Compound & Symmetry & System & Theory & Remark & Result \\
\hline
WMoS4 & #38 & sulfur-on-molybdenum antisite defect, at the allowed chemical potentials that minimize its formation energy & r2SCAN+rVV10 with HSE06 band edges & - & E_form (E_F at midgap) 3.45 eV \\
epsilon-Cu3Sn & #63 & isolated Ge solute atom & DFT (r2SCAN) & it replaces Sn & solution energy at the solubility limit 0.09 eV; volume change of the host lattice -6.4 Å³ per solute atom \\